{"compound": "monoclinic Mg2Al", "space_group": "P2_1/m, #11", "method": "DFT (r2SCAN)", "near-Fermi-level density of states (DOS, window half-width ≈ 0.2 eV) [states/eV per atom]": 0.417, "E − E(C2/c) [meV atom⁻¹]": 9.44}